- cubic Mo (Im-3m), [0-11] step (for a miscut toward (100)) on the (211) surface, obtained from the unreconstructed stepped (311) surface with single-layer steps and 7.2 Å terraces: GGA-PBEsol reduction in step energy per period due to relaxation 66 meV, number of extra broken bonds per step period relative to the terraces (3.25 Å cutoff) 0.67, period along the step edge 4.42 Å, step height h 1.28 Å
- gas-phase protolysis CuCl + HN(CH3)2 → Cu(N(CH3)2) + HCl: collision-limit rate theory on ωB97M-V//ωB97X-D3(BJ) (remark: this method missed its lab check on rates; no saddle was found, and the real rate may be far lower; the pair may be trapped as a complex) upper bound on log₁₀(k_∞/k_coll) at 100 °C -21.5, upper bound on log₁₀(k_∞/k_coll) at 200 °C -17.0, upper bound on log₁₀(k_∞/k_coll) at 300 °C -14.0, upper bound on log₁₀(k_∞/k_coll) at 400 °C -11.9